Calculated properties

- about 5 Å of melt-quenched TiN sandwiched between fcc Cu(111) contacts, mean of 3 small samples, listed from the bottom up, close-packed rows parallel, the two leads aligned: r²SCAN (remark: this method missed its lab check; a learned potential made the glass; the film has reacted with the leads; it has moments that may be an artifact) minimum rigid work of separation over all cuts 1.99 J m⁻², relaxed separation work at the cut weakest under rigid separation 1.44 J m⁻²
- L12 Al3Sc(111) / about 10 Å of melt-quenched TiN / L12 Al3Sc(111) junction, lowest-energy pick from 3 small samples, bottom up, close-packed rows parallel, leads twinned with respect to each other: PBEsol (remark: the same calculation in r2SCAN missed its lab check; a learned potential made the glass; the film has reacted with the leads) minimum rigid work of separation over all cuts 2.67 J m⁻², rigid work of separation (between the lower Al3Sc and the TiN) 7.41 J/m², rigid work of separation (between the TiN and the upper Al3Sc) 3.47 J/m²